First-principles data

Crystal & Symmetry & Functional & Formation energy [eV/atom] \\
\hline
PHF2 & Pnma & r2SCAN+D4 & -1.52 \\
LiLuO$_{2}$ & P2$_{1}$/c & r²SCAN & -3.13 \\